Simulation summary

According to PBEsol (partly with r2SCAN force constants) + T-matrix and Boltzmann transport, a silver atom occupying an indium lattice site (Ag(In)) in zincblende InP (1E20 defects/cc, defect charge -2, free-carrier scattering off) (remark: the same calculation in r2SCAN missed its lab check on dopants that give free carriers; the defect's scattering is probably a little low; the change in the bonds probably reaches beyond the atoms calculated) has a mean phonon-defect scattering rate (0.5 THz) of 0.033 ns⁻¹, a mean phonon-defect scattering rate (1 THz) of 1.0 ns⁻¹, a mean phonon-defect scattering rate (1.5 THz) of 22 ns⁻¹, a mean phonon-defect scattering rate (2 THz) of 38 ns⁻¹ and a mean phonon-defect scattering rate (3 THz) of 2.7 ns⁻¹.
At the r2SCAN molecular dynamics level, the recoil ejection of TiO from the surface of initially adsorbate-free TiN(100) slab with O added at an areal density of 2.8 nm⁻² (single 7.482 eV recoil event, entire TiO fragment knocked perpendicularly away from the surface, initially held by 5 Ti–N bonds with its Ti atom 1.65 Å lower than the highest atom, lateral cell area 0.71 nm², 0 K) shows a greatest force pulling the TiO back of 4.49 eV/Å, a rise of the TiO at the greatest force of 0.940 Å, an angle of its flight from the normal (as the TiO comes clear) of 0 degrees, a kinetic energy of its lateral motion (as the TiO comes clear) of 0.00 eV, a kinetic energy of its rotation and vibration (as the TiO comes clear) of 0.00 eV and a kinetic energy of the slab (as the TiO comes clear) of 0.32 eV.
At the scalar-relativistic Hartree-Fock level, an isolated neutral N–Se atom pair (lowest state found, E(AB) − E(A) − E(B)) (remark: not checked against measurements) shows an interaction energy (1.5 Å apart) of 0.439 eV.
At the r²SCAN level, Ga on Zn's site in wurtzite ZnO in P63mc (charge +1, atom: Zn with 4 O at 1.95 to 2.03 Å, 3.3 Å from the defect) shows a Bader charge of Zn (ground state) of 1.28 e and a change in the Bader charge of Zn (from the perfect crystal) of 0.01 e.